{"compound": "Sc,F-codoped polar orthorhombic ZrO2 (Pca2₁) with Sc on 12.5% of cation sites and F on 6.25% of anion sites", "system": "stress-free, one quasi-random Zr28Sc4O60F4 cell, uniform polarization reversal through the tetragonal structure", "method": "r2SCAN+rVV10", "V/N_cation at the transition state [Å^3]": 33.90, "theoretical band-gap energy (at the transition state) [eV]": 4.6}
{"compound": "polar Pca2₁ HfO2 containing Ba on 3.12% of cation sites together with compensating O-site vacancies on 1.56% of O sites", "system": "(111) film at 0% biaxial strain, one quasi-random Hf31BaO63 cell, uniform polarization reversal through the tetragonal structure", "method": "r2SCAN+rVV10", "remark": "the tetragonal structure is distorted", "V/N_cation at the transition state [Å^3]": 33.54, "theoretical band-gap energy (at the transition state) [eV]": 4.6}
{"compound": "wurtzite AlN with Zn on 16.7% of the cation sites and Ti on 16.7% of the cation sites", "system": "(0001) film at -2% biaxial strain, one quasi-random Al32Zn8Ti8N48 cell", "method": "r2SCAN+rVV10", "unit-cell volume per cation site [Å^3]": 21.26, "lattice constant ratio (c/a)": 1.647, "mean wurtzite u value": 0.3763, "(σxx + σyy)/2 with z along the plane normal, tensile positive [GPa]": -8.3}
{"compound": "Al0.75Sc0.25N in the zinc blende structure with zinc occupying 18.8% of the cation sites and compensating vacancies at 6.25% of the nitrogen sites", "system": "stress-free, one quasi-random Al27Sc12Zn9N45 cell", "method": "r2SCAN+rVV10", "unit-cell volume per cation site [Å^3]": 23.33}